{"compound": "Cr2OSe2", "space_group": "No. 139", "method": "r2SCAN+rVV10", "energy above competing phases [meV/atom]": 117}
{"compound": "NiFeF6", "space_group": "P-1", "method": "r2SCAN+U", "energy above competing phases [meV/atom]": 24}